| compound | case | method | remark | standard deviation σ of the entire In, Ga and H hyperfine pattern in ESR [mT] | overall ESR hyperfine broadening from In, Ga and H nuclei (standard deviation σ, single dominant nucleus excluded) [mT] | spin participation ratio (as a fraction of a cell of about 170 atoms) |
|---|---|---|---|---|---|---|
| InGaZnO4 in a low-density amorphous state at 5.53 g/cm³ | O vacancy (charge +1; the missing O was bonded to 3 In; nearest metals In at 1.9 Å, In at 2.0 Å, In at 2.6 Å, Ga at 2.9 Å and In at 3.1 Å) | HSE06 on r2SCAN geometries | not checked against measurements; a learned potential made the glass; this form is never the stable one in HSE06 | 300.4 | 158.0 | 0.046 |